Computed values

RPBE on r2SCAN geometries run on IrSi (iridium monosilicide) (Pnma, No. 62), rhenium diffusing by the vacancy mechanism, substitutional on the Ir site, paired with an Ir vacancy, b < a < c setting (remark: not checked against measurements) finished: E_b(solute–vacancy), with E_b > 0 for attraction = 0.08 eV
HISS run on a Si vacancy near the interface of Si3N4 on Si(001), 1.2 Å into the Si from interface 1, at a site bonded to 2 N + 2 Si (remark: one site in one model; shallow levels aren't counted; the defect moves or rebonds away from this site; includes a wider rearrangement of the stack; its rebonding leaves an atom further out short of a bond) finished: thermodynamically stable charge state with the Fermi level at the Si valence band maximum = 0.00 e, stable charge state with the Fermi level at the conduction band minimum of Si = -1 e
PBE0-D4//rev-vdW-DF2 run on sublimation 1/2 Li2(hmds)2(C5H10O)2(s) → LiC11H28NOSi2(g) (C5H10O has SMILES C1CCOCC1), molecular solid, space group: P21/c, formula units per primitive cell: 4 (remark: the same calculation in rev-vdW-DF2 missed its lab check on differences between like compounds) finished: static-lattice sublimation energy = 159.7 kJ/mol, enthalpy of sublimation at 298 K, estimated as the static sublimation energy minus 2RT = 154.7 kJ/mol
RPBE ΔSCF on r2SCAN+rVV10 geometries run on clean C54-TiSi2(001), surface Ti atom (bonded to 7 Si, and to N of the adsorbate; 0.2 Å above the adsorbate-free surface's top heavy atom; one of 2 alike) beside intact adsorbed Ta(NtBu)(NEt2)3, at a coverage of 0.64/nm² (remark: its lab check passed, but had no case like this; the thin slab distorts; the surface is metastable, as it has a lower form; partly dissociated, with a bond stretched by over 18%; its calibration, in a metal, may not carry over; at best metastable, as a reacted form is lower; a bond of the surface opens) finished: Ti 2p3/2 BE (vs. E_F, one-point calibration to experiment) = 454.07 eV
harmonic transition-state theory on optB88-vdW//rev-vdW-DF2 run on reaction Co(tmeda)(C2H5)Cl* → Co(tmeda)Cl* + C2H5* on Co(0001), tmeda: tetramethylethylenediamine (remark: the same calculation in rev-vdW-DF2 missed its lab check on barriers; a pose with a barely broken bond is lower; the path may rise further; the barrier may be far too high, as the path may not begin at the reactant's lowest pose; only an estimate, as no saddle converged) finished: 300 °C reverse rate constant per site at unit coverages, log10(k/s⁻¹) = -3.4
r2SCAN meta-GGA run on ZnSe (F-43m) with Na on 3.12% of the Zn sites (6.9×10²⁰ cm⁻³), periodic array of neutral dopants, at the undoped r2SCAN lattice, no spin-orbit coupling (remark: the same calculation in HSE06 missed its lab check) finished: Burstein–Moss shift ΔE_BM (undoped host, rigid bands, same hole concentration) = 0.272 eV, optical effective mass of the undoped host at the same hole concentration in the rigid-band approximation = 0.695 m_e, unscreened intraband plasma energy ħω_p of the dopant-free host with the Fermi level rigidly shifted to the same hole density = 1.17 eV
r2SCAN+rVV10 run on C-doped BaTiO3 perovskite (1 C replacing Ti per 8 f.u.), R3m, stress-free (remark: not checked against measurements; functionals give different forms of the perovskite cell) finished: largest deviation of O from its ideal lattice site = 0.34 Å
r2SCAN+rVV10//rev-vdW-DF2 run on elementary step SiHCl3* → SiHCl2* + Cl* on δ-phase Ni2Si(100) in the b < a < c axis setting (Ni termination) with Si pre-adsorbed at 13.4 per nm², simulation cell of 1.05 nm² in the surface plane (remark: the same calculation in rev-vdW-DF2 missed its lab check on clean surfaces' barriers) finished: activation barrier relative to the adsorbed reactant = 0.52 eV, energy of the activated complex relative to the reactant in the gas phase = 0.04 eV
one-shot HSE06 on r2SCAN+rVV10 orbitals and geometries run on substrate-free ultrathin film of anatase-type TiO2 (parent space group I41/amd, (100) orientation, 8 cation layers), (2×1) surface cell, 3 extra O in peroxide form per face per 72 Å² (remark: this method missed its lab check; the k-mesh can miss a band edge) finished: bulk-referenced ionization potential (average of the two surfaces) = 8.35 eV
HSE06 hybrid DFT run on ordered Ga0.5Al0.5Sb (P-4m2, No. 115), Rh_Al center, chemically ordered alloy (remark: a lower state may be missing) finished: zero-phonon energy for hole capture at a centre of charge -1 = 0.63 eV, relaxation energy for hole capture in charge state -1 = 0.14 eV, average phonon energy for hole capture in charge state -1 = 17 meV, lower bound on the electron–phonon coupling strength (Huang–Rhys S) for hole capture at defect charge -1 = 8.1, classical hole capture barrier from the configuration coordinate diagram (initial charge -1) = 0.45 eV, free-to-bound emission peak (radiative hole capture, initial q = -1) = 0.49 eV
ωB97M-V//r2SCAN+rVV10 run on GaMe3 adsorbed on bare tetragonal SrTiO3(001), SrO-ended, coverage 0.83 per nm², intact (remark: not checked against measurements; the real surface's reconstruction is left out) finished: electronic adsorption energy ΔE_ads, exothermic negative = -2.35 eV
r2SCAN+rVV10 run on amorphous As2Se3, reaction As-Se + NH3 → As-NH2 + H-Se of one molecule with one As-Se bond, at one 2.43 Å bond picked for a low transition state and for a low product, with the attacked As bonded to 3 Se, and the leaving Se to 2 As at an angle of 91° to the bond (remark: this method missed its lab check on reaction energies; a learned potential made the glass) finished: overall reaction energy from the free gas molecule and guest-free glass to the product (negative if downhill) = 0.40 eV
HSE06 hybrid DFT run on wurtzite BeO (P63mc), Se on O's site finished: zero-phonon line for electron capture in charge state +1 = 7.35 eV, reorganisation energy λ for electron capture by a centre of charge +1 = 1.47 eV, average phonon energy for electron capture in charge state +1 = 91 meV, Huang–Rhys factor (lower bound) for electron capture in the +1 charge state = 16.1, classical nonradiative multiphonon (NMP) barrier for electron capture in charge state +1 = 5.91 eV, peak photon energy emitted if electron capture by the +1 charge state is radiative = 5.89 eV
HSE06 on HSE06+D3(BJ) geometries run on amorphous SiO2 on monolayer MoS2, Mo atom (bonded to 1 F at 2.19 Å and 5 S at 2.37 to 2.38 Å; bonded to the added F; 3.0 Å into the monolayer MoS2 from the other interface) at an S vacancy with added 2 F (charge +2; 1.2 Å into the monolayer MoS2 from the interface) in a stack (remark: one small model of the interface) finished: IAO atomic charge of molybdenum in the electronic ground state = 0.56 e
PW6B95-D3(BJ)//ωB97X-D3(BJ) run on product complex of the gas-phase protolysis ScCp3 + CH3OH → Sc(CH3O)Cp2 + CpH, 2S+1 = 1 (remark: not checked against measurements) finished: enthalpy relative to the separated reactants at 298 K = -72.0 kJ/mol
RPBE//r2SCAN+rVV10 run on otherwise adsorbate-free GaN(10-10) surface, reaction Ga(CH3)3(g) + NH2* → NH(Ga(CH3)2)* + CH4(g) (exchange with a surface group; the two bonds swap partners) at a surface Ga atom, N-H at a neighbouring site, 1.32 nm² periodic surface cell (remark: not checked against measurements) finished: adsorption energy before reaction, E(adsorbed) − E(separated) = -0.45 eV, energy of the separated products relative to the separated reactants = -0.61 eV, ΔE_rxn from the separated reactants to the adsorbed products, prior to desorption = -0.42 eV, energy required to desorb the gaseous product = -0.19 eV